Y2O2S (P-3m1) (on the lattice of La2O2S) was studied in DFT (PBE), where its computed band gap equals 2.5 eV. Experimentally, unstrained Y2O2S (P-3m1) has a band gap of 4.7 eV.
delafossite AgInO2 (R-3m) (+1% biaxial strain in the (0001) plane, other dimensions held) was studied in DFT (PBEsol) (remark: doubtful: the gap is so narrow that the bands may be inverted), where its mean electron mass equals 0.30 m_e.
ordered InP0.75As0.25 (P-43m) was studied in PBE0, where its computed smallest direct gap equals 1.683 eV.
rock-salt PbTe (Fm-3m) (+2.25% biaxial strain in the (001) plane, other dimensions held) was studied in PET-OMat-S (machine-learned potential), where its energy relative to the unstrained cell equals 10.67 meV/atom and its mean in-plane stress, positive in tension equals 2.004 GPa.